Calculated properties

r2SCAN shifted to the HSE06 gap run on palladium(II) fluoride [#61] finished: refractive index at 589 nm (along a) = 2.26, refractive index at 589 nm (along b) = 2.46, refractive index at 589 nm (along c) = 2.01
r2SCAN shifted to the HSE06 gap run on Rb2SiH4 [#11] finished: refractive index at 589 nm (at 3° from a) = 1.76, refractive index at 589 nm (along b) = 1.76, refractive index at 589 nm (nearly perpendicular to the ab plane) = 1.79